Computed values

Formula, Space group, Functional, Total magnetic moment per atom [μ_B/atom]
MnTe, P4/nmm, r2SCAN+rVV10, 0.00